Simulation summary

Formula	Space group	Case	Method	Result
tetragonal Pt2CsSi2	I4/mmm	(0 0 1) facet	r²SCAN	work function 0.84 eV
cubic InCa6AsO2	Fm-3m	-	r²SCAN	ΔHf -1.78 eV/atom